Calculated properties

tetragonal MgRh$_{2}$NiN in P4/mmm, no. 123, neutral N vacancy, 30-atom simulation cell, with respect to the elemental phases / PET-OMat-S (machine-learned potential) / formation energy: -0.07 eV
tetragonal La$_{2}$Ni$_{2}$GeSi in P4mm, no. 99, neutral Ni on the Ge site, 24-atom simulation cell, with respect to the elemental phases / rev-vdW-DF2 (remark: doubtful: it includes the strain energy of another functional's geometry) / formation energy: 1.60 eV
orthorhombic WSSe in Pnma, no. 62, neutral S vacancy, 24-atom simulation cell, with respect to the elemental phases / SCAN (remark: doubtful: it includes the strain energy of another functional's geometry) / formation energy: 3.44 eV
tetragonal Pt$_{6}$PdSn in P4/mmm, no. 123, neutral Sn vacancy, 32-atom simulation cell, with respect to the elemental phases / DFT (PBEsol) / formation energy: 2.44 eV